Crystal  Symmetry  Functional  Phonon free energy at 50 K [meV per atom]  Phonon free energy at 100 K [meV per atom]  Phonon free energy at 200 K [meV per atom]  Phonon free energy at 298 K [meV per atom]  Phonon free energy at 600 K [meV per atom]  Phonon free energy at 1000 K [meV per atom]
La3In2Ga3O12  Ia-3d  r²SCAN  61  59  49  31  -60  -238
ErSF  P4/nmm  r²SCAN  41  39  25  1  -113  -322
Cs2MnV2O6Br2  Cmm2  r2SCAN+U  52  46  25  -5  -135  -364
GeTeSe  P21/m  r2SCAN+rVV10  21  14  -13  -52  -216  -492
YCoF5  C2/c  r2SCAN+U  47  45  31  8  -101  -304
Cd2GeP4  Pnma  r²SCAN  40  36  19  -8  -131  -353
Sr2(NO3)(OH)3  P-62m  r²SCAN  130  128  118  100  16  -143
cubic perovskite potassium magnesium hydride  -  r²SCAN  111  110  103  91  27  -106